Simulation summary

According to DFT-r2SCAN, an In atom (bonded to 5 O; 2.93 Å from the defect) at interstitial H (charge +1; as a hydroxyl; nearest metals Zn at 2.4 Å, Zn at 2.5 Å, Zn at 2.5 Å, In at 2.6 Å and Zn at 2.6 Å) in amorphous indium-zinc oxide (1:2 In:Zn) (remark: such values missed their lab check, which had only other elements; a learned potential made the glass) has a ¹¹⁵In quadrupolar coupling constant C_Q of 245 MHz and an EFG asymmetry parameter η of 0.24. According to LAK on r2SCAN geometries, an In atom (bonded to 5 O; to 6 O without the defect; 2.36 Å from the defect) at an O vacancy holding one H (charge +1; as H on metal; the missing O was bonded to 4 In; nearest metals In at 1.9 Å, In at 2.4 Å, In at 2.4 Å, In at 2.8 Å and Zn at 3.5 Å) in amorphous indium-zinc oxide (2:1 In:Zn) (remark: such values missed their lab check, which had only other elements; a learned potential made the glass) has a ¹¹⁵In quadrupolar coupling constant C_Q of -100 MHz. At the DFT-r2SCAN level, an In atom (bonded to 5 O; to 6 O without the defect; 2.17 Å from the defect) at an O vacancy holding one H (charge +1; as H on metal; the missing O was bonded to 3 In; nearest metals In at 2.1 Å, In at 2.2 Å, In at 2.3 Å, In at 3.1 Å and In at 3.2 Å) in amorphous In2O3 (remark: such values missed their lab check, which had only other elements; a learned potential made the glass) shows a ¹¹⁵In quadrupolar coupling constant C_Q of -239 MHz and an EFG asymmetry parameter η of 0.39. According to LAK on r2SCAN geometries, an In atom (with a share of the trapped electrons; neighbours O at 2.17, 2.18, 2.23, 2.25 and 2.27 Å; nearest metal Ga at 2.70 Å; 4.92 Å from the defect) at an O vacancy holding one H (charge -1; as H on metal; the missing O was bonded to 1 In and 2 Ga; nearest metals Ga at 1.8 Å, In at 2.4 Å, Ga at 2.8 Å, In at 3.4 Å and Ga at 3.5 Å) in amorphous In-Ga-Zn-O (In:Ga:Zn = 3:2:1) (remark: such values missed their lab check, which had only other elements; a learned potential made the glass; it may ionize in a larger cell; metals trap two of the electrons, and in HSE06 such forms are almost never as stable as charge +1) has a ¹¹⁵In quadrupolar coupling constant C_Q of 136 MHz and an EFG asymmetry parameter η of 0.86. At the LAK on r2SCAN geometries level, an In atom (bonded to 6 O; 3.47 Å from the defect) at interstitial H (charge -1; as H on metal; nearest metals Zn at 1.6 Å, In at 1.9 Å, In at 3.0 Å, In at 3.4 Å and In at 3.5 Å) in amorphous In-Ga-Zn-O (In:Ga:Zn = 3:1:1) (remark: such values missed their lab check, which had only other elements; a learned potential made the glass; usually not the lowest form at this charge) shows a ¹¹⁵In quadrupolar coupling constant C_Q of -138 MHz. According to LAK on r2SCAN geometries, an In atom (bonded to 6 O; 2.60 Å from the defect) at interstitial H (charge +1; as a hydroxyl; nearest metals Ga at 2.5 Å, In at 2.5 Å, In at 2.6 Å, In at 2.6 Å and In at 3.1 Å) in amorphous In-Ga oxide (In:Ga = 3:1) (remark: such values missed their lab check, which had only other elements; a learned potential made the glass) has a ¹¹⁵In quadrupolar coupling constant C_Q of -211 MHz. According to LAK on r2SCAN geometries, an In atom (neighbours O at 2.06, 2.18, 2.20, 2.20 and 2.55 Å; H at 1.87 Å; nearest metal In at 3.14 Å; 1.87 Å from the defect) at an O vacancy holding two H (charge 0; as two H on metals; the missing O was bonded to 4 In; nearest metals In at 2.1 Å, In at 2.2 Å, In at 2.3 Å, In at 2.4 Å and Ga at 3.2 Å) in amorphous In-Ga-Zn oxide (In:Ga:Zn = 4:1:1) (remark: such values missed their lab check, which had only other elements; a learned potential made the glass) has a ¹¹⁵In quadrupolar coupling constant C_Q of 236 MHz and an EFG asymmetry parameter η of 0.41. According to DFT-r2SCAN, an In atom (bonded to 6 O; 3.59 Å from the defect) at interstitial H (charge +1; as a hydroxyl; nearest metals Zn at 2.4 Å, Ga at 2.7 Å, Zn at 2.8 Å, Ga at 2.8 Å and Zn at 2.9 Å) in amorphous InGaZnO4 of low density (5.53 g/cm³) (remark: such values missed their lab check, which had only other elements; a learned potential made the glass) has a ¹¹⁵In quadrupolar coupling constant C_Q of 179 MHz and an EFG asymmetry parameter η of 0.21. At the LAK on r2SCAN geometries level, an In atom (bonded to 6 O; 3.31 Å from the defect) at an O vacancy holding two H (charge 0; as two H on metals; the missing O was bonded to 3 In; nearest metals In at 2.0 Å, In at 2.1 Å, In at 2.2 Å, In at 3.3 Å and Zn at 3.3 Å) in amorphous In-Zn oxide (In:Zn = 5:1) (remark: such values missed their lab check, which had only other elements; a learned potential made the glass) shows a ¹¹⁵In quadrupolar coupling constant C_Q of 165 MHz. At the LAK on r2SCAN geometries level, an In atom (bonded to 5 O; 3.55 Å from the defect) at interstitial H (charge -1; as H on metal; nearest metals Zn at 1.6 Å, Zn at 1.7 Å, In at 3.1 Å, In at 3.4 Å and Zn at 3.4 Å) in amorphous In-Ga-Zn-O (In:Ga:Zn = 5:1:6) (remark: such values missed their lab check, which had only other elements; a learned potential made the glass; usually not the lowest form at this charge; includes a lasting rearrangement of the glass) shows a ¹¹⁵In quadrupolar coupling constant C_Q of -208 MHz. According to LAK on r2SCAN geometries, an In atom (bonded to 5 O and 1 H; to 5 O without the defect; 2.29 Å from the defect) at interstitial H (charge -1; as H on metal; nearest metals In at 1.9 Å, In at 2.3 Å, Ga at 3.0 Å, Ga at 3.1 Å and In at 3.2 Å) in amorphous indium-gallium oxide (2:1 In:Ga) (remark: such values missed their lab check, which had only other elements; a learned potential made the glass; usually not the lowest form at this charge) has a ¹¹⁵In quadrupolar coupling constant C_Q of -335 MHz. According to DFT-r2SCAN, an In atom (bonded to 5 O; 3.88 Å from the defect) at an O vacancy (charge +2; the missing O was bonded to 2 In and 2 Zn; nearest metals In at 2.4 Å, In at 2.7 Å, Zn at 2.7 Å, Zn at 2.7 Å and Zn at 2.7 Å) in amorphous indium-zinc oxide (1:1 In:Zn) (remark: such values missed their lab check, which had only other elements; a learned potential made the glass) has a ¹¹⁵In quadrupolar coupling constant C_Q of 291 MHz and an EFG asymmetry parameter η of 0.44.